Calculated properties

When the reaction Si-N + H2 → Si-H + H-N of one molecule with one Si-N bond in amorphous hydrogenated silicon carbonitride (a-SiCN:H) containing 39 at.% hydrogen (Si<sub>36</sub>N<sub>22</sub>C<sub>28</sub>H<sub>54</sub> model) (at one 1.77 Å bond picked for a low product, with the attacked Si bonded to 1 H, 1 N and 2 C, and the leaving N to 1 H and 2 Si at angles of 114° and 121° to the bond) is calculated with r2SCAN+rVV10 (remark: this method missed its lab check on reaction energies; the glass is a bond-switching model), the energy of the product minus that of the free molecule plus the empty glass is -0.79 eV. We ran r2SCAN+rVV10//rev-vdW-DF2 on *CH<sub>2</sub> → *CH + *H over Rh(111) (remark: not checked against measurements; the slab's lower magnetic state isn't used) and found that its ΔE<sub>rxn</sub> (species adsorbed separately) is -0.65 eV.